Q: What does RPBE ΔSCF on r2SCAN+rVV10 geometries give for a surface Al atom (bonded to 3 Al, and to O, C and W of the adsorbate; 0.9 Å above the adsorbate-free surface's top heavy atom) beside reacted W(CO)6 (split into C6O5W (on Al) and O (on Al)) on bare (111)-oriented aluminum surface (at a coverage of 0.91/nm²) (remark: its lab check passed, but had no case like this; other products may be lower)?
A: The Al 2p3/2 binding energy (referenced to the Fermi level, calibrated to one measured line) is 72.99 eV and the Al 2p3/2 binding energy shift relative to the substrate peak is 0.34 eV.

Q: What does HSE06 ΔSCF on r2SCAN+rVV10 geometries give for an Al atom (in C3H10AlN2O; bonded to O and N, and to 3 N of the surface) of the adsorbed product of the step N-AlMe(OiPr)* + N2H4 → N-Al(OiPr)(NHNH2)* + CH4 (earlier: AlMe2(OiPr) monomer binds at N-H and loses Me as CH4) on AlN(10-10), with one NH2 on each top Al and one H on each top N (coverage 1.08 per nm²) (remark: its lab check passed, but had no case like this; its calibration, in a metal, may not carry over; the product may have lower forms)?
A: The Al 2p3/2 core-level binding energy (CLBE, from the surface's pre-adsorption vacuum level, aligned to one measured peak) is 77.61 eV.